First-principles data

At the PBEsol level, GaInP2 (P3m1) shows a mass per unit volume of 4.510 g/cm³, a mean nearest-neighbour (NN) spacing of 2.406 Å, a unit-cell parameter a of 3.986 Å, a c of 6.595 Å and a ⟨d_NN⟩ (In site, 4-fold coordination) of 2.506 Å.